| compound | space group | case | method | remark | result | lab value |
|---|---|---|---|---|---|---|
| Ni2LaP2 | I4/mmm | neutral vacancy on the phosphorus sublattice, 25-atom cell, from the pure elements | PBEsol | doubtful: it includes the strain energy of another functional's geometry | defect formation energy 2.64 eV | - |
| SiGeC2 | P-4m2 | - | CHGNet 0.3.0 (machine-learned potential) | - | shear modulus (Hill average) 48.36 GPa; Young's modulus (Hill average) 130.8 GPa; energy of mixing from SiC and GeC in the F-43m structure -20.78 meV/atom; Poisson's ratio (Hill average) 0.353; longitudinal speed of sound in a polycrystal 6.809 km/s; transverse speed of sound in a polycrystal 3.247 km/s | - |
| MnP-type nickel monosilicide (010) surface | - | 8.5 Å film | PBE | - | density of states within about 0.2 eV of the Fermi level 0.391 states/eV per atom | - |
| ordered Ga0.2Al0.8Sb | Imm2 | - | HSE06@PBE | - | theoretical smallest direct gap 1.742 eV | Ga0.2Al0.8Sb (alloy, F-43m): band gap 1.49 eV (300 K, cast ingot, p-type 8.6e17 to 2.8e18 cm-3, optical) |
| ReMoTi2S8 | Pmm2 | - | PBE | doubtful: it includes the strain energy of another functional's geometry | energy of formation -0.90 eV per atom | - |
| TiCoF6 | Fm-3m | - | r2SCAN | not the ground state | lattice constant a 7.732 Å | - |
| BiSbS3 | C2/m | free-standing 2D crystal, 2 layers | r²SCAN+rVV10 | - | electron affinity 5.16 eV | - |
| 2H-SiC | P63mc | (10-10) surface, 13.3 Å film, hydrogen-capped | PBEsol | - | distance between the film's outermost nuclei other than H 11.50 Å; shortest distance between two atoms other than H 1.873 Å | - |
| NbW2S4Se2 | Cm | - | r2SCAN | - | density of states within about 0.4 eV of the Fermi level 0.288 states/eV per atom | - |
| ordered AlAs0.5P0.5 (010) surface | Pmc21 | 6.8 Å film | HSE06@PBE | - | ionization potential 5.76 eV | - |
| FeSi-type ruthenium monosilicide (001) surface | P213 | 9.5 Å film | rSCAN | doubtful: it includes the strain energy of another functional's geometry | surface energy 2.29 J/m² | - |
| Pd3NiSiGe3 | Pm | - | PET-OMat-S (machine-learned potential) | - | volume 15.5 Å³ per atom | - |